Q: What does DFT (r2SCAN) give for BeRbCl3 (space group Cmc21) (+1.6% uniaxial strain along [001])?
A: The volume is 27 Å³ per atom.